First-principles data

| Crystal | Space group | Case | Method | Remark | ΔE$_{f}$ [eV] |
|---|---|---|---|---|---|
| BeO | P6$_{3}$/m | Be$_{\mathrm{i}}^{0}$, 36-atom host supercell, Be-rich regime | HSE06 | - | 2.79 |
| Ga7AlP8 | Cm | neutral Li interstitial, 32-atom cell, from the pure elements | PBEsol+D3(BJ) | doubtful: it includes the strain energy of another functional's geometry | 0.17 |
| WTaSe$_{3}$Te | P3m1 | Te$_{\mathrm{W}}^{0}$ (next to 6 Se), 36-atom cell, chemical potentials of the pure elements | rVV10 | doubtful: the cells may differ in a second way, such as a distortion that only some of them made, so their differences needn't come from the stated change | 3.33 |
| Cd$_{2}$PbSTe$_{2}$ | P3m1 | V$_{\mathrm{S}}^{0}$, 24-atom cell, chemical potentials of the pure elements | HSE06 | doubtful: it includes the strain energy of another functional's geometry | 1.99 |
| Pt$_{4}$HfS$_{4}$Se$_{6}$ | C2/m | V$_{\mathrm{S}}^{0}$ (next to 2 Hf and 1 Pt), 30-atom cell, chemical potentials of the pure elements | vdW-DF-C09 | doubtful: it includes the strain energy of another functional's geometry | 2.60 |
| cubic InSc$_{3}$ | - | V$_{\mathrm{In}}^{0}$, 32-atom host supercell, Sc-rich regime | PET-OMat-S (machine-learned potential) | - | 2.11 |
| Al$_{6}$TiSc | P4/mmm | Al$_{\mathrm{Ti}}^{0}$, 64-atom cell, chemical potentials of the pure elements | vdW-DF | doubtful: it includes the strain energy of another functional's geometry | 1.86 |
| Zn$_{3}$Hg$_{3}$S$_{4}$Se$_{2}$ | Cm | Zn$_{\mathrm{i}}^{0}$, 36-atom cell, chemical potentials of the pure elements | vdW-DF2 | doubtful: it includes the strain energy of another functional's geometry | 1.65 |
| In2AsSb | Pm | neutral In vacancy (site 3 of 6), 24-atom cell, from the pure elements | PBEsol | - | 2.25 |
| Zn$_{4}$Mg$_{8}$Sr | C2/m | Zn$_{\mathrm{Mg}}^{0}$ (12-fold site), 26-atom cell, chemical potentials of the pure elements | r2SCAN+D3(BJ) | - | -0.09 |
| PtZrS$_{3}$Te | P3m1 | V$_{\mathrm{Te}}^{0}$, 24-atom cell, chemical potentials of the pure elements | r2SCAN+rVV10 | - | 1.98 |
| In$_{2}$YRbI$_{6}$ | R3 | Y$_{\mathrm{i}}^{0}$, 30-atom cell, chemical potentials of the pure elements | r2SCAN | - | -0.09 |
| HfSnS3Te | Cm | neutral Hf vacancy (4-fold site), 24-atom cell, from the pure elements | vdW-DF-C09 | doubtful: it includes the strain energy of another functional's geometry | 5.49 |
| PtSeTe | P-3m1 | Te$_{\mathrm{i}}^{0}$, 24-atom cell, chemical potentials of the pure elements | rev-vdW-DF2 | - | 2.97 |
| CoPbO6At | P312 | neutral H interstitial, 27-atom cell, from the pure elements | r2SCAN+rVV10 | - | 2.34 |
| PbCdRb$_{2}$ | Cmcm | V$_{\mathrm{Pb}}^{0}$, 32-atom cell, chemical potentials of the pure elements | PET-OMat-S+D3(BJ) (machine-learned potential) | - | 1.11 |
| Cu$_{2}$BaSi | R-3m | V$_{\mathrm{Cu}}^{0}$, 32-atom cell, chemical potentials of the pure elements | GAM | doubtful: it includes the strain energy of another functional's geometry | 0.84 |
| MoTa$_{8}$ | I4/mmm | N$_{\mathrm{i}}^{0}$, 27-atom cell, chemical potentials of the pure elements | OFR2 | doubtful: it includes the strain energy of another functional's geometry | -2.90 |
| TaZr$_{3}$Hf$_{3}$N$_{8}$ | R-3m | Ta$_{\mathrm{Hf}}^{0}$, 30-atom cell, chemical potentials of the pure elements | r2SCAN | doubtful | 1.77 |
| MoNb$_{7}$ | P4/mmm | Mo$_{\mathrm{Nb}}^{0}$ (site 1 of 4), 32-atom host supercell, Mo-rich regime | r2SCAN | - | -0.24 |
| Pt$_{4}$S$_{4}$Se$_{3}$Te | P3m1 | H$_{\mathrm{i}}^{0}$, 36-atom cell, chemical potentials of the pure elements | optB88-vdW | doubtful: it includes the strain energy of another functional's geometry | 0.55 |
| Ga$_{2}$CuRh$_{4}$Y | P4/mmm | Rh$_{\mathrm{Ga}}^{0}$ (8-fold site), 32-atom cell, chemical potentials of the pure elements | PBEsol | - | 3.53 |
| Pt$_{9}$TiSc$_{2}$ | P4/mmm | V$_{\mathrm{Pt}}^{0}$ (site 3 of 4), 24-atom cell, chemical potentials of the pure elements | PBEsol | - | 2.42 |
| WVNb$_{2}$C$_{3}$ | R3m | Vac$_{\mathrm{C}}^{0}$ (site 3 of 3), 28-atom cell, chemical potentials of the pure elements | r2SCAN | - | 2.75 |